Computed values

Compound & Case & Theory & Remark & Result \\
\hline
clean molybdenum (110) surface & inhibitor layer of butylamine (bound by BuNH2 → C4H10N* + ½ H2), slab cell with a surface area of 1.54 nm² & rev-vdW-DF2//r2SCAN+rVV10 & r2SCAN+rVV10 missed its lab check on layers' densities and losses & maximum coverage before sites run out or added molecules gain over 1.2 eV less than the first 5.9 molecules per nm² \\
amorphous SiO2 with 4.1 OH per 100 Å² of surface & inhibitor layer of pyrrole (bound by pyrrole + OH* → C4H4N* + H2O), slab cell with a surface area of 1.45 nm² & r2SCAN+rVV10 & this method missed its lab check on layers' densities and losses; one patch of a glass that a learned potential made; the full layer is unfavourable at 200 °C and 100 Pa; the slab has a lower form; this layer may not form & maximum coverage before sites run out or added molecules gain over 0.6 eV less than the first 2.8 molecules per nm² \\
clean TiN(100) & inhibitor layer of pivalic acid (bound by tBuCOOH → C5H9O2* + ½ H2), slab cell with a surface area of 1.78 nm² & RPBE//r2SCAN+rVV10 & r2SCAN+rVV10 missed its lab check on layers' densities and losses; its electronic state is in doubt & maximum coverage before sites run out or added molecules gain over 2.0 eV less than the first 2.8 molecules per nm² \\
clean tungsten (110) surface & inhibitor layer of acetone (bound by acetone → C3H5O* + ½ H2), slab cell with a surface area of 1.48 nm² & optB88-vdW//r2SCAN+rVV10 & r2SCAN+rVV10 missed its lab check on layers' densities and losses & maximum coverage before sites run out or added molecules gain over 1.9 eV less than the first 4.7 molecules per nm² \\
amorphous MoO3 surface bearing 4.1 OH groups per square nanometer, a model of the native oxide on Mo metal & inhibitor layer of 3-hexyne (bound by hexyne + H* → C6H11*), slab cell with a surface area of 1.46 nm² & HSE06-D3(BJ)//r2SCAN+rVV10 & r2SCAN+rVV10 missed its lab check on layers' densities and losses; one patch of a glass that a learned potential made & maximum coverage before sites run out or added molecules gain over 0.6 eV less than the first 2.7 molecules per nm² \\
amorphous Al2O3 with 7.2 OH per 100 Å² of surface & inhibitor layer of CF3COOH (bound by CF3COOH + OH* → C2O2F3* + H2O), slab cell with a surface area of 1.11 nm² & rev-vdW-DF2//r2SCAN+rVV10 & r2SCAN+rVV10 missed its lab check on layers' densities and losses; one patch of a glass that a learned potential made; the slab has a lower form & maximum coverage before sites run out or added molecules gain over 0.9 eV less than the first 3.6 molecules per nm² \\
amorphous TiO2 with 4.1 OH per nm² & inhibitor layer of bis(dimethylamino)dimethylsilane (bound by SiMe2(NMe2)2 + H* → SiC4H12N* + C2H7N), 1.46 nm² cell & ωB97M-V//r2SCAN+rVV10 & r2SCAN+rVV10 missed its lab check on layers' densities and losses; one patch of a glass that a learned potential made & maximum coverage before sites run out or added molecules gain over 0.6 eV less than the first 2.0 molecules per nm² \\